Within PBE0-D4//rev-vdW-DF2, gaseous Be(BH4)2 in the saturated vapor over solid Be(BH4)2 (chain structure, space group I41cd, 8 formula units per primitive cell) (remark: the same calculation in rev-vdW-DF2 missed its lab check on differences between like compounds; melting and decomposition are ignored) is found to have a mole fraction in the saturated vapor at a total pressure of 1 Torr of 1.
A Zn atom (bonded to 4 O; 3.56 Å from the defect) at an O vacancy (charge +2; the missing O was bonded to 1 In, 1 Ga and 2 Zn; nearest metals Zn at 1.7 Å, In at 2.3 Å, Ga at 2.5 Å, Zn at 3.1 Å and Zn at 3.3 Å) in amorphous In-Ga-Zn-O (In:Ga:Zn = 1:1:2) was studied in HSE06 on r2SCAN geometries (remark: such values missed their lab check; a learned potential made the glass; includes a lasting rearrangement of the glass), where its QCC C_Q for Zn-67 equals 18.5 MHz.
the aqueous cleavage of the Si-O bond of SiF2-O in the ring SiF2O(SiH2O)4 (a cluster model of SiO2) by OH⁻ (3 further explicit waters, etchant at 1 mol/L, associative path) was studied in PBE0-D3(BJ)/SMD//B3LYP-D4 (remark: this method missed its lab check; the change with temperature is unreliable), where its log10 of the Eyring rate constant per bond (s⁻¹) at 80 °C and 1 M etchant equals 4.5.
near-interface Si_C in SiO2/4H-SiC (polar faces) (0.4 Å into the 4H-SiC from interface 2, the C face, (000-1), of 4H-SiC against SiO2, at a site bonded to 4 Si) was studied in TASK (remark: one site in one model; the same calculation in HSE06 missed its lab check), where its effective correlation energy U (negative for negative-U behavior), charge state 0 equals 4.50 eV.
The ligand transfer O* + Hhfac → O-H* + hfac*, which hands hfac to a top Sn atom (originally bonded to 5 O) on clean SnO2(110) (rutile) (1.29 nm² cell) was studied in HSE06-D3(BJ)//r2SCAN+rVV10 (remark: not checked against measurements; sensitive to the slab's thickness), where its adsorption energy of the reactant in the initial state, negative when bound equals -1.47 eV and its E(product) − E(separated reactants) equals -3.05 eV.
Within ωB97M-V//r2SCAN+rVV10, the etch step *Hf + *OH + HCl(g) → *Hf-Cl + H2O(g) (HCl turning OH into H2O) on (-111) surface of hydroxylated monoclinic HfO2, 2.3 bridging and 2.3 terminal OH/nm² (1.31 nm² cell) (remark: not checked against measurements; a barrierless path may exist; a lower path may exist) is found to have an activation barrier relative to the adsorbed state of 0.16 eV and an ETS − E_separated reactants of -0.43 eV.
The reaction C5H13O2Si* + H* → C3H8 + C2H6O2Si* at a full inhibitor layer of trimethoxy(propyl)silane (bound by Si(nPr)(OMe)3 + H* → SiC5H13O2* + CH4O; 2.8 per nm²) on a-SiO2 with an OH site density of 4.1 sites/nm² (1.45 nm² cell) was studied in transition-state theory on r2SCAN+rVV10 (remark: this method missed its lab check on layers' densities and losses; a higher saddle may lie on the way; one patch of a glass that a learned potential made; the loss may only thin the layer; the slab has a lower form), where its log10 of net reaction events per site per second at 150 °C, disregarding competing reactions equals -17.2, its log10 of net reaction events per site per second at 250 °C, disregarding competing reactions equals -11.5, its log10 of net reaction events per site per second at 350 °C, disregarding competing reactions equals -7.6 and its log10 of net reaction events per site per second at 450 °C, disregarding competing reactions equals -4.8.
Within r2SCAN + T-matrix and Boltzmann transport, nickel substituting for aluminum (Ni_{Al}) in wurtzite AlN (neutral, 3 unpaired electrons, 1e20 defects/cm³, averaged over directions) (remark: this method missed its lab check; leaves out scattering by the defect's spin or reorientation) is found to have a thermal conductivity (lattice part, 200 K) of 295 W/m·K, a thermal conductivity (lattice part, 400 K) of 138 W/m·K and a thermal conductivity (lattice part, 600 K) of 93.4 W/m·K.
A surface Zr atom (bonded to 6 O, and to S of the adsorbate; 1.3 Å below the adsorbate-free surface's top heavy atom) beside reacted H2S (split into SH (on Zr) and H (on O)) on clean monoclinic ZrO2(-111) slab (coverage 0.75 per nm²) was studied in PBEsol ΔSCF on r2SCAN+rVV10 geometries (remark: its lab check passed, but had no case like this; its calibration, in a metal, may not carry over; other products may be lower; less sure for a transition metal in a compound), where its Zr 3d5/2 XPS peak position on a binding-energy scale zeroed at the adsorbate-free surface's vacuum level and calibrated with one measured line equals 186.26 eV.
Within r²SCAN, Si on Al's site next to a vacancy of O in α-Al2O3 (space group R-3c) (in its lowest form at each charge) (remark: not checked against measurements) is found to have a V_rel (q = -2, EF = VBM) of 12.6 Å^3 and a relaxation volume in charge state -2 with the Fermi level at the conduction band minimum of -3.3 Å^3.
gaseous BCl3(NHMe2) was studied in PBE0-D3(BJ), where its B-Cl bond length (central atom to ligand) equals 1.827 Å, its B-N bond length (central atom to ligand) equals 1.625 Å, its intrinsic atomic orbital partial charge on the central boron equals 0.13 e and its q(B) of the central atom from Bader analysis equals 2.05 e.
Within r2SCAN+rVV10, 4H-SiC(0001), with one H on each top Si atom, after adsorbing 4.1 HF per nm² (0.98 nm² cell) (remark: a rebuilt layer, which a real surface needn't reach; from a provisional projection; on the hexagonally stacked one of this polytype's two terraces) is found to have a ⟨ICOHP⟩ of F–Si bonds, added F bound to 1 Si of -8.84 eV and a mean F-Si bond order (ICOBI) for added F bonded to 1 Si of 0.67.
the gas-phase dissociation ZnMe(NC4H8)⁻ → ZnMe + NC4H8⁻ (ligand: pyrrolidino) was studied in ωB97M-V//ωB97X-D3(BJ) (remark: not checked against measurements; the ion is at best metastable), where its ΔE of dissociation at 0 K equals 2.12 eV.
The reaction C5H7O2* + H2 → Hacac + H* at a full inhibitor layer of acetylacetone (enol) (bound by Hacac + OH* → C5H7O2* + H2O; 2.0 per nm²) on a-TiO2 with an OH site density of 4.1 sites/nm² (1.46 nm² cell, gas at 10 Pa) was studied in transition-state theory on HSE06-D3(BJ)//r2SCAN+rVV10 (remark: r2SCAN+rVV10 missed its lab check on layers' densities and losses; one patch of a glass that a learned potential made), where its Arrhenius activation energy at 250 °C, relative to the adsorbed state equals 1.55 eV, its base-10 logarithm of the unimolecular rate constant from the adsorbed state in s⁻¹ at 250 °C equals -3.6, its base-10 logarithm of the reverse rate coefficient in s⁻¹ at 250 °C equals 13.0, its Ea for desorption of the gaseous product (Arrhenius, 250 °C) equals 0.67 eV, its 250 °C desorption rate constant of the gaseous product, as log10(k/s⁻¹) equals 11.6 and its log10 of the fraction of impinging molecules that react at 250 °C equals -17.7.
Within LAK on r2SCAN geometries, an O atom (neighbours Ga at 1.78 Å (which has 4 O), Ga at 1.89 Å (4 O), Ga at 1.91 Å (4 O); 2.06 Å from the defect) at an O vacancy (charge +1; the missing O was bonded to 3 Ga; nearest metals Ga at 1.7 Å, Ga at 1.7 Å, Ga at 2.5 Å, Ga at 3.1 Å and Ga at 3.1 Å) in amorphous Ga2O3 (remark: not checked against measurements; a learned potential made the glass; this form is never the stable one in HSE06) is found to have a ¹⁷O Fermi contact term of -66.4 MHz, a smallest-magnitude principal value of the ¹⁷O hyperfine tensor of -56.3 MHz, a principal ¹⁷O HFCC (middle in magnitude) of -56.7 MHz and a ¹⁷O hyperfine principal value (largest in magnitude) of -86.1 MHz.
Within r²SCAN, a vacancy of O next to interstitial H in bixbyite In2O3 (space group Ia-3) (net spin 0 μB at charge +3 and 1 μB at charge +2) (remark: one charge is never the lowest (negative U); the pair isn't bound at some charges; the host also self-traps holes; such energies were too low in their lab check) is found to have a vertical photoluminescence energy for hole capture at charge +2 of 1.02 eV.
dissociative ionization of gaseous MoOClBr into MoOBr + Cl⁺ + 2 e⁻ by electron impact was studied in ωB97M-V//ωB97X-D3(BJ) (remark: not checked against measurements), where its thermodynamic threshold energy at 0 K equals 17.40 eV.
Within r2SCAN+rVV10, a 180° ferroelectric domain wall lying in the (11-20) plane of wurtzite ZnO (the armchair inversion boundary) (remark: not checked against measurements) is found to have an EDW of 212.7 mJ/m², a domain-wall migration barrier per unit area of 134.1 mJ/m², a critical field for barrierless motion of the entire domain wall at 0 K of 16 MV/cm and a polarisation difference between the two domains separated by the wall of 170.3 μC/cm².
a free pair of neutral rubidium and osmium atoms (lowest electronic state found, relative to the separate atoms) was studied in scalar-relativistic MP2 (remark: not checked against measurements; lacks spin-orbit coupling, which matters here), where its interatomic potential energy U(r) at r = 1.8 Å equals 5.275 eV, its interatomic potential energy U(r) at r = 2.2 Å equals 0.622 eV, its interatomic potential energy U(r) at r = 2.4 Å equals -0.268 eV and its interatomic potential energy U(r) at r = 2.6 Å equals -0.765 eV.
Within r²SCAN, O-vacancy defect near the interface of an amorphous Al2O3 film on amorphous InGaZn4O7 (0.7 Å into the amorphous Al2O3 from interface 1, at a site bonded to 2 Al + 1 Zn) (remark: one site in one model; shallow levels aren't counted; includes a wider rearrangement of the stack; a lower structure may be missing) is found to have an only stable charge state within the gap of amorphous InGaZn4O7 of 2 e.
the surface reaction C2H6* → 2 CH3* over the Si-terminated (112) plane of tetragonal WSi2 was studied in RPBE//rev-vdW-DF2 (remark: not checked against measurements), where its energy of reaction with all species adsorbed separately equals -1.28 eV.
A Zn atom (neighbours O at 1.99, 2.06, 2.09 and 2.44 Å; H at 1.71 Å; nearest metal Zn at 2.85 Å; 1.71 Å from the defect) at interstitial H (charge -1; as H on metal; nearest metals Zn at 1.7 Å, In at 1.9 Å, In at 2.8 Å, Zn at 3.0 Å and Zn at 3.2 Å) in amorphous In-Ga-Zn-O (In:Ga:Zn = 3:1:2) was studied in HSE06 on r2SCAN geometries (remark: such values missed their lab check; a learned potential made the glass; usually not the lowest form at this charge; includes a lasting rearrangement of the glass), where its QCC C_Q for Zn-67 equals -13.6 MHz and its quadrupolar asymmetry equals 0.14.
Within DD-PBE0, oxygen vacancy in amorphous indium–zinc oxide (In:Zn atomic ratio 2:1) (mean over samples, Fermi level at the conduction band minimum, against ½O2) (remark: a learned potential made the glass; not checked against measurements) is found to have an E_form (q = +2, most stable site) of 1.80 eV and an E_form (q = 0, most stable site) of 2.31 eV.
Within r2SCAN + harmonic transition-state theory, an ordinary Si-Si bond near the interface between SiO2 and Si(001) (model 3) (1.6 Å into the Si from interface 1, total charge 0, reaction: Si-Si + H2 → Si-H + H-Si) (remark: one path at one site in one model; the reactants have a lower arrangement; only H's modes are counted; no tunnelling; not checked against measurements) is found to have a ratio of forward rate constants for H and D, kf(H)/kf(D), at 125 °C of 2.9 and a ratio of forward rate constants for H and D, kf(H)/kf(D), at 400 °C of 2.3.